DFT results

We ran r2SCAN on Ga6IrRh5 [Immm] and found that its maximum ρλ over the transport axes is 16.1 ×10⁻¹⁶ Ω m².
We ran r2SCAN on Sc2Mo2C3 [C2/m] and found that its maximum ρλ over the transport axes is 49.7 ×10⁻¹⁶ Ω m².